[MGGAC] Rb₂AuH₅ (space group I4mm): m_e* = 0.94 m₀
[DFT-PBEsol] K2BaS2 (space group I4/mmm): m_e* = 0.56 m₀
[vdW-DF-cx] KTiO₃ (space group C2/m) (remark: doubtful): m_e* = 1.31 m₀
[DFT-PBEsol] CsNa₂As (space group Fm3̄m): m_e* = 0.07 m₀